Calculated properties

reactant complex of the gas-phase protolysis Al(CH3CH(CH3)O)(CH3)2 + CH3SH → Al(CH3S)(CH3)2 + CH3CH(CH3)OH, multiplicity: singlet by ωB97X-D3(BJ) => r_Al–O (bond cleaved in the reaction) 1.73 Å, Mayer bond order (MBO) of the Al–O bond cleaved during the reaction 1.02, r_H–S (bond cleaved in the reaction) 1.34 Å, Mayer bond order (MBO) of the H–S bond cleaved during the reaction 0.94, aluminum–sulfur distance for the bond that the reaction forms 2.52 Å, aluminum-sulfur bond order from Mayer analysis for the bond that the reaction forms 0.43
the gas-phase protolysis Al(CH3O)(CH3)Cl + CH3OH → Al(CH3O)2Cl + CH4 by ωB97X-D3(BJ) => length of the newly formed Al–O bond in the first product 1.67 Å, Mayer bond order of the new Al-O bond in the first product 1.22, Hirshfeld atomic charge of aluminum in product 1 0.67 e, r_H–C (new bond in product 2) 1.10 Å, Mayer bond index for the H-C bond formed in the second product 1.00